Computed values

monoclinic GaTe [C2/m], sheet, 3 layers; PBE+D3(BJ); electron affinity 3.7 eV
Ga5AlP6(010) surface [Cm], 11.5 Å thick film; DFT-PBE; electron affinity 4.3 eV
boron nitride [P-6m2], free-standing 2D crystal, thickness 1 layer; DFT-HSE06; electron affinity 1.0 eV; vs observed: BN (cubic, F-43m): electron affinity -0.3 eV
wurtzite beryllium monoxide(11-20) surface [P6_3mc], 10.8 Å thick film; HSE06@PBE; electron affinity 1.0 eV; vs observed: BeO (P63mc): electron affinity 1.5 eV